Computed values

## AgPtAu (space group C2/c)
r²SCAN results
Ag–neighbour distance averaged over the 12 closest atoms: 2.865 angstrom
Pt–neighbour distance averaged over the 12 closest atoms: 2.859 angstrom

## Ag3Li (space group No. 44)
GGA-PBE results
Ag–neighbour distance averaged over the 12 closest atoms: 2.900 angstrom